First-principles data

When the (010) surface of GeSe2 in Fdd2 (9.8 Å film) is calculated with TPSS, the calculated smallest direct gap is 1.208 eV. Experiment gives bulk GeSe2 (P21/c) a band gap of 2.5 eV (crystalline).
We ran DFT-PBEsol on ordered Sc₀.₇₅In₀.₂₅N in R3̄m, No. 166 and found that its calculated energy gap is 0.58 eV.
We ran GFN1-xTB (tight binding) on ordered AlAs₀.₇₅P₀.₂₅ in P4̄3m, No. 215 and found that its Hill-averaged shear modulus GH is 30.43 GPa, its Young's modulus (Voigt–Reuss–Hill average) is 79.51 GPa, its maximum phonon frequency at Γ (simulation cell) is 386.2 cm⁻¹, its excess enthalpy over a mechanical mixture of F4̄3m AlP and F4̄3m AlAs is -20.06 meV atom⁻¹, its Hill-averaged Poisson ratio is 0.306 and its Vickers hardness HV from an empirical formula is 4.595 GPa.
When O substituting for N in Na3N in P6/mmm (1 in 8) is calculated with PBE+D3 (remark: doubtful: the cell isn't fully relaxed), the mean density of states in a window of roughly ±0.4 eV centred on EF is 0.088 states/eV per atom.
We ran SevenNet-0 (machine-learned potential) on the Pd-Ir-Co compound PdIr₃Co₆ in Pm, No. 6 and found that its bulk elastic modulus is 218 GPa.
We ran PET-OMat-S (machine-learned potential) on a (112̄0)-oriented surface of Mg-Al compound MgAl in R3̄m, No. 166 (film 9.2 angstroms in thickness) and found that its surface formation energy is 0.65 J/m2.
When wurtzite cadmium sulphide(112̄0) in P6₃mc, No. 186 (film 8.3 angstroms in thickness) is calculated with HSE06@PBE, the electron affinity is 3.98 eV. Experimentally, CdS (P63mc) has an electron affinity of 4.5 eV (n-type).
We ran RPBE on a (010) film of NbMn (about 11 Å thick ({110} on the underlying cubic axes)) (remark: doubtful) and found that its magnetization M is 0.42 μ_B/atom.
We ran AM05 on the neutral Cᵢ defect in titanium niobium boride (TiNbB₄) in P6/mmm, No. 191 (24-atom host supercell) and found that its mean density of states in a window of roughly ±0.4 eV centred on EF is 0.250 states/eV per atom.
We ran BLYP on the neutral Sbᵢ defect in half-Heusler IrMnSb in F4̄3m, No. 216 (24-atom supercell, referenced to the pure elements) (remark: doubtful: it includes the strain energy of another functional's geometry) and found that its formation energy E_f is 3.85 eV.
We ran MS2 on WMoIrCo4Cu in Pm (remark: doubtful: it includes the strain energy of another functional's geometry) and found that its excess enthalpy over a mechanical mixture of Amm2 WMoIrCo₅ and Amm2 WMoIrCu₅ is 69.47 meV atom⁻¹.
We ran DFT-PBE on ordered MgSe₀.₅S₀.₅ in P4/mmm, No. 123 and found that its orientationally averaged electronic relative permittivity εr,∞ is 5.935.
We ran DFT-r2SCAN on the neutral V_Al defect in InAlPAs in R3m, No. 160 (28-atom host supercell) and found that its calculated max. energy gap near EF is 1.163 eV and its calculated ε(lowest unoccupied) − ε(highest occupied) is 0.000 eV.
We ran HSE06@PBE on zirconium dioxide(100) in Pca2₁, No. 29 (film 8.0 angstroms in thickness) and found that its electron affinity is 2.79 eV. As measured, ZrO2 (phase not stated) has an electron affinity of 2.5 eV.
We ran DFT-r2SCAN on a (100)-oriented surface of potassium zinc oxide (K₂Zn₆O₇) in P4₂/mnm, No. 136 (film 10.8 angstroms in thickness) and found that its mean NN distance is 2.015 angstrom, its vertical distance between the film's topmost and bottommost nuclei is 9.389 angstrom and its shortest interatomic distance d_min is 1.863 angstrom.
When the W_Ti defect in titanium niobium carbide (TiNbC₂) in R3̄m, No. 166 (on 1 of 7 sublattice sites) is calculated with DFT (LDA) (remark: doubtful: it includes the strain energy of another functional's geometry), the substitution energy E_sub is 1.72 eV.